Within DFT (PBEsol), diffusion of Si along the Σ9 (221)[1-10] symmetric tilt grain boundary of fcc Rh (remark: the same calculation in r2SCAN missed its lab check) is found to have a migration barrier of the pair of substitutional Si and a vacancy on Rh sites (along [1-10]) of 0.80 eV, a migration barrier of the pair of substitutional Si and a vacancy on Rh sites (along [11-4]) of 1.62 eV, a migration barrier of the Si interstitial or interstitialcy (along [1-10]) of 0.86 eV and a migration barrier of the Si interstitial or interstitialcy (along [11-4]) of 2.88 eV.